Calculated properties

We ran r2SCAN+rVV10 on monoclinic C7H5FN2S in P21/c, no. 14 and found that its mean C Bader volume is 9.5 Å^3, its mean H Bader volume is 5.1 Å^3, its mean N Bader volume is 15.9 Å^3, its mean S Bader volume is 23.7 Å^3 and its mean F Bader volume is 16.8 Å^3.
When Y3Co8Sn4 in P63mc is calculated with r2SCAN meta-GGA, the mean Y Bader volume is 16.0 Å^3, the mean Co Bader volume is 14.5 Å^3 and the mean Sn Bader volume is 23.2 Å^3.
When rhombohedral CaLa2Y2 in R-3m, no. 166 is calculated with r2SCAN meta-GGA, the mean Ca Bader volume is 25.2 Å^3, the mean La Bader volume is 46.6 Å^3 and the mean Y Bader volume is 33.8 Å^3.
When La3Pt7Au2 in R-3m is calculated with r2SCAN meta-GGA, the mean La Bader volume is 20.0 Å^3, the mean Pt Bader volume is 19.8 Å^3 and the mean Au Bader volume is 19.3 Å^3.
We ran r2SCAN+U+rVV10 on trigonal RbCaCrCl6 in P-31c, no. 163 and found that its mean Rb Bader volume is 28.6 Å^3, its mean Ca Bader volume is 13.2 Å^3, its mean Cr Bader volume is 9.2 Å^3 and its mean Cl Bader volume is 33.1 Å^3.
We ran r2SCAN meta-GGA on tetragonal Pd5CuSb in P4/mmm, no. 123 and found that its mean Pd Bader volume is 16.9 Å^3, its mean Cu Bader volume is 11.7 Å^3 and its mean Sb Bader volume is 18.0 Å^3.
When tetragonal Li2CN2 in I4/mmm, no. 139 is calculated with r2SCAN meta-GGA, the mean Li Bader volume is 3.2 Å^3, the mean C Bader volume is 7.5 Å^3 and the mean N Bader volume is 21.3 Å^3.
When tetragonal Rh6PdPt in P4/mmm, no. 123 is calculated with r2SCAN meta-GGA, the mean Rh Bader volume is 13.8 Å^3, the mean Pd Bader volume is 14.0 Å^3 and the mean Pt Bader volume is 15.6 Å^3.
When tetragonal Cs2ScBr5 in I4mm, no. 107 is calculated with r2SCAN+rVV10, the mean Cs Bader volume is 39.2 Å^3, the mean Sc Bader volume is 11.2 Å^3 and the mean Br Bader volume is 40.8 Å^3.
We ran r2SCAN+U on monoclinic NaPuO(AsO4) in C2/c, no. 15 and found that its mean Na Bader volume is 9.9 Å^3, its mean Pu Bader volume is 16.5 Å^3, its mean As Bader volume is 7.9 Å^3 and its mean O Bader volume is 17.6 Å^3.
We ran r2SCAN meta-GGA on Cr3S4 in P63/m and found that its mean Cr Bader volume is 9.7 Å^3 and its mean S Bader volume is 23.2 Å^3.
We ran r2SCAN+U on rhombohedral NiTe6O13 in R-3, no. 148 and found that its mean Ni Bader volume is 9.4 Å^3, its mean Te Bader volume is 16.4 Å^3 and its mean O Bader volume is 13.6 Å^3.
When Ba6NiPtAu2 in R3 is calculated with r2SCAN meta-GGA, the mean Ba Bader volume is 37.7 Å^3, the mean Ni Bader volume is 40.8 Å^3, the mean Pt Bader volume is 45.2 Å^3 and the mean Au Bader volume is 49.0 Å^3.
When tetragonal Cu2ZnGeTe4 in I-4, no. 82 is calculated with r2SCAN+rVV10, the mean Cu Bader volume is 16.8 Å^3, the mean Zn Bader volume is 16.8 Å^3, the mean Ge Bader volume is 21.1 Å^3 and the mean Te Bader volume is 35.6 Å^3.
When triclinic Cs2HgBe2I6 in P-1, no. 2 is calculated with r2SCAN+rVV10, the mean Cs Bader volume is 40.3 Å^3, the mean Hg Bader volume is 43.6 Å^3, the mean Be Bader volume is 2.7 Å^3 and the mean I Bader volume is 52.4 Å^3.
We ran r2SCAN meta-GGA on cubic CrCu7 in Fm-3m, no. 225 and found that its mean Cr Bader volume is 10.9 Å^3 and its mean Cu Bader volume is 12.1 Å^3.
When monoclinic InCmCl6 in C2, no. 5 is calculated with r2SCAN+rVV10, the mean In Bader volume is 13.5 Å^3, the average Bader volume of Cm is 19.3 Å^3 and the mean Cl Bader volume is 32.4 Å^3.
We ran r2SCAN meta-GGA on LiCuNpS3 in Cmcm and found that its mean Li Bader volume is 4.6 Å^3, its mean Cu Bader volume is 12.8 Å^3, its mean Np Bader volume is 18.7 Å^3 and its mean S Bader volume is 28.4 Å^3.
When rhombohedral Na4In3GaS8 in R-3m, no. 166 is calculated with r2SCAN meta-GGA, the mean Na Bader volume is 9.2 Å^3, the mean In Bader volume is 14.8 Å^3, the mean Ga Bader volume is 11.1 Å^3 and the mean S Bader volume is 29.2 Å^3.
When orthorhombic RbAc2I7 in Cmmm, no. 65 is calculated with r2SCAN+rVV10, the mean Rb Bader volume is 35.8 Å^3, the mean Ac Bader volume is 26.3 Å^3 and the mean I Bader volume is 55.3 Å^3.
When cubic BaCaB12 in Fm-3m, no. 225 is calculated with r2SCAN meta-GGA, the mean Ba Bader volume is 21.3 Å^3, the mean Ca Bader volume is 13.6 Å^3 and the mean B Bader volume is 9.5 Å^3.
When monoclinic Zr2Ti2N3 in C2/m, no. 12 is calculated with r2SCAN meta-GGA, the mean Zr Bader volume is 13.5 Å^3, the mean Ti Bader volume is 11.5 Å^3 and the mean N Bader volume is 12.0 Å^3.
We ran r2SCAN meta-GGA on hexagonal Ta4C2AsP in P-6m2, no. 187 and found that its mean Ta Bader volume is 12.2 Å^3, its mean C Bader volume is 11.7 Å^3, its mean As Bader volume is 20.0 Å^3 and its mean P Bader volume is 18.4 Å^3.
When tetragonal Co3Ga2Al in P4/mmm, no. 123 is calculated with r2SCAN meta-GGA, the mean Co Bader volume is 13.8 Å^3, the mean Ga Bader volume is 11.4 Å^3 and the mean Al Bader volume is 5.1 Å^3.
When tetragonal Sr2LaMg in P4mm, no. 99 is calculated with r2SCAN meta-GGA, the mean Sr Bader volume is 37.7 Å^3, the mean La Bader volume is 51.2 Å^3 and the mean Mg Bader volume is 46.1 Å^3.
When clinopyroxene NaMnGe2O6 is calculated with r2SCAN+U, the mean Na Bader volume is 8.1 Å^3, the mean Mn Bader volume is 8.0 Å^3, the mean Ge Bader volume is 7.6 Å^3 and the mean O Bader volume is 14.2 Å^3.
We ran r2SCAN meta-GGA on tetragonal Mg4TaPt5 in P4/mmm, no. 123 and found that its mean Mg Bader volume is 5.1 Å^3, its mean Ta Bader volume is 13.2 Å^3 and its mean Pt Bader volume is 24.5 Å^3.
We ran r2SCAN meta-GGA on BaCu3Se3 in Pm-3n and found that its mean Ba Bader volume is 29.1 Å^3, its mean Cu Bader volume is 14.8 Å^3 and its mean Se Bader volume is 27.4 Å^3.
We ran r2SCAN+rVV10 on rhombohedral Tl3ThSb3Se8 in R-3m, no. 166 and found that its mean Tl Bader volume is 30.7 Å^3, its mean Th Bader volume is 22.2 Å^3, its mean Sb Bader volume is 22.4 Å^3 and its mean Se Bader volume is 33.2 Å^3.
We ran r2SCAN meta-GGA on Fe3RuIr4 in Pmma and found that its mean Fe Bader volume is 9.5 Å^3, its mean Ru Bader volume is 13.2 Å^3 and its mean Ir Bader volume is 16.4 Å^3.
When MgZrCoPt in F-43m is calculated with r2SCAN meta-GGA, the mean Mg Bader volume is 5.3 Å^3, the mean Zr Bader volume is 13.4 Å^3, the mean Co Bader volume is 18.1 Å^3 and the mean Pt Bader volume is 28.4 Å^3.
We ran r2SCAN meta-GGA on cubic TaNbVW in F-43m, no. 216 and found that its mean Ta Bader volume is 17.0 Å^3, its mean Nb Bader volume is 15.5 Å^3, its mean V Bader volume is 12.2 Å^3 and its mean W Bader volume is 21.6 Å^3.